DFT results

| Formula | Case | Method | Remark | Infrared intensity (per cell, summed over both in-plane directions) [km/mol] |
|---|---|---|---|---|
| hydroxylated α-cristobalite SiO2(101) (single silanols, 4.9 OH/nm²) | band of the bend of OH bonded to Si (mixed with the Si-O stretch of OH bonded to Si; the higher in wavenumber of 2 such; one mode per cell) at the reacting site after the step In-O-H* + HfCl4 → In-O-HfCl3* + HCl (earlier: InMe3 binds at O-H and loses Me as CH4, then H2O replaces the grafted group's Me with OH, releasing CH4 (twice)), cell covering 1.6 square nanometres | DFT-PBEsol | not checked against measurements; another conformer than in r2SCAN+rVV10; the product may have lower forms; rough, from few k-points | 26 |